Computed values

Compound	Symmetry	Case	Theory	Calculated band gap [eV]	experimental value
hexagonal WSi2	P6222	+1.6% uniaxial strain along [1-100], other dimensions held	hybrid DFT (HSE06)	0.38	WSi2 (hexagonal, P6222): band gap 0.4 eV (film, resistivity vs temperature)
VPtAl	P63/mmc	-	DFT (LDA)	0.00	-
C10H12P2O8S2	P-1	-	HSE06+D3(BJ)	4.30	-
HfZrTiNi4As3P	Pm	ε_biax = +2% in the (001) plane	rev-vdW-DF2	0.00	-
KAuCl4 (potassium gold chloride)	P2_1/c	-	DFT (r2SCAN)	1.65	-
CoRu2Ag	P4/mmm	on the lattice of CoRu2Cu	PBEsol+DMFT	0.00	-
HfTiMoPd intermetallic	P4mm	ε_biax = +3.6% in the (001) plane	DFT (r2SCAN)	0.00	-
Ti4Ru2NiAl9 intermetallic	P4mm	-	hybrid DFT (HSE06)	0.00	-